First-principles data

HSE06 on r2SCAN geometries predicts that an O atom (bonded to 4 Zn; 3.17 Å from the defect) at an O vacancy (charge 0; the missing O was bonded to 1 Ga and 2 Zn; nearest metals Ga at 1.6 Å, Zn at 1.7 Å, Zn at 2.4 Å, Zn at 2.8 Å and Zn at 2.8 Å) in a-GaZnO (Ga:Zn = 1:5) (remark: such values missed their lab check; a learned potential made the glass) has a ¹⁷O QCC (C_Q) of -2.57 MHz. PBEsol on r2SCAN+rVV10 geometries gives a short-circuited thin-film capacitor of (001)-oriented P4mm KNbO₃ contacted by the SrO planes of two SrRuO₃(001) electrodes (17-cation-layer film, NbO₂ termination, SrRuO₃ (cubic perovskite) strained to the film lattice, abrupt monodomain model) (remark: the same calculation in r2SCAN+rVV10 missed its lab check; carriers spilled into the film in r2SCAN+rVV10, so barriers and fields reflect a pinned band edge, not the interface; includes any change in the interface's bonding) a ferroelectric modulation of the electron barrier height (polarisation away from minus towards the electrode) of 0.53 eV. PBE0-D3(BJ) gives gaseous SeH(nPr) a magnitude of the dipole moment of 1.62 D, a highest occupied molecular orbital (HOMO) energy of -6.44 eV, a calculated energy difference between the LUMO and the HOMO of 6.06 eV, a zero-point vibrational energy of 267.6 kJ mol⁻¹, a standard molar entropy S°_m(298 K) of 335 J/(mol K) and a harmonic frequency of the strongest IR band of 3120 1/cm. transition-state theory on rev-vdW-DF2 on r2SCAN+rVV10 geometries gives one Ne atom on free-standing monolayer h-BN with a four-atom hole (one N and its three neighbours) whose 6 rim atoms each carry one H (remark: not checked against measurements; rough, by a factor of ten or more; no tunnelling) a log10 of the through-sheet barrier-crossing rate (s⁻¹ per pore, from the gas phase at 1 bar, 25 °C) of -3.6 and a log10 of the through-sheet barrier-crossing rate (s⁻¹ per pore, from the gas phase at 1 bar, 400 °C) of 2.0. DFT (r2SCAN) gives C at the Ir(111)‖3C-SiC(111) coincidence interface, SiC being Si-terminated (0.77 nm² of interface per solute atom, surface cell ratio 4:3, relative rotation 30°, residual SiC strain 1.9% / 1.9%) (remark: this method missed its lab check; an idealized interface, with no sites tried inside the SiC; the conductor would break within itself first; includes a transfer of charge that parted faces wouldn't have) an effect of solute on work of separation, per solute atom, Rice-Wang (positive = cohesion-enhancing, negative = embrittling), SiC-side fracture surface carrying the solute of -0.92 eV and a solute-induced change in the work of separation per unit area, with the solute left on the SiC fracture surface of -0.19 J m⁻². DFT (LDA) predicts that polar orthorhombic (Pca21) Hf0.5Zr0.5O2 with Si on 6.25% of the cation sites ((001) film at -3% biaxial strain, one quasi-random Hf15Zr15Si2O64 cell, single domain, axis 1 the long one and 3 along the polarization as counted from fluorite) (remark: not checked against measurements; functionals disagree widely) has a d33,f along the film normal of -0.96 pm/V. rev-vdW-DF2 predicts that the reaction NH₃* + F* → NH₂* + HF* on the Rh(211) surface (remark: not checked against measurements) has a ΔEr (each adsorbed species calculated separately) of 0.29 eV. LAK ΔSCF on r2SCAN geometries predicts that an In atom (with a share of the trapped electrons; neighbours O at 2.09, 2.27 and 2.37 Å; nearest metal Zn at 2.74 Å; 2.63 Å from the defect) at interstitial H (charge -1; as a hydroxyl; nearest metals Zn at 2.5 Å, Zn at 2.5 Å, In at 2.6 Å, In at 2.9 Å and In at 3.0 Å) in amorphous oxide with a metal composition of In:Ga:Zn = 4:2:3 (remark: not checked against measurements; a learned potential made the glass; it may ionize in a larger cell; metals trap two of the electrons, and in HSE06 such forms are almost never as stable as charge +1; without the cell's charged background, about 0.2 eV higher per unit of positive charge) has an In 3d XPS binding energy shift vs. the mean over In atoms in the defect-free film of -0.41 eV. r2SCAN+rVV10 predicts that a Pca2_1 ZrO₂ (101) slab in vacuum (8 cation layers) (polar axis [001], 3 × (O → NH) per side per 37 Å², surfaces named by the polarization before relaxation) (remark: not checked against measurements; the film left that phase as it relaxed, and what it became depends on the search) has a bond length averaged over cation layer 7 counting inward from the face toward which the polarization points of 2.138 Å and a bond length averaged over cation layer 8 counting inward from the face toward which the polarization points of 2.146 Å. r2SCAN with HSE06 band edges gives interstitial Mn in diamond cubic Si (space group Fd-3m) (remark: a lower state may be missing; less sure for a partly filled d or f shell) a trap level Et − Ev (0/1+) of 0.76 eV and a trap depth Ec − Et (0/1+) of 0.38 eV. In the lab, Si (Fd-3m) shows a defect level above the valence band of 0.75 eV (for Mn, donor (0/+), interstitial) and a defect level below the conduction band of 0.42 eV (for Mn, donor, 0/+, interstitial). PBEsol ΔSCF on HSE06 geometries gives an Al atom (bonded to 4 O at 1.75 to 1.77 Å; 3.8 Å into the amorphous Al2O3 from the interface) in a stack of orthorhombic HfO2(100) on amorphous Al2O3 (remark: atoms' shifts narrowly missed their lab check; one small model of the interface; the frozen core made Al's shifts 12% off in test molecules) an Al 2p core-electron binding energy shift (ΔCEBE), with the a-Al₂O₃ interior average set to zero of 0.33 eV, an initial-state contribution to the Al 2p core-level shift relative to the mean line inside the amorphous Al₂O₃ of 0.30 eV and a final-state part of the Al 2p CLS (vs. a-Al₂O₃ interior mean) of 0.03 eV. r2SCAN + Boltzmann transport with a constant relaxation time predicts that PbCdLi₂ (space group #216) (geometry optimized at the r²SCAN level) (remark: this method missed its lab check on Hall coefficients for a constant mean free path; the lattice has imaginary phonons at 295 K in one or more functionals) has a low-field Hall coefficient R0 at T = 295 K of -4.70 ×10⁻¹⁰ m³/C.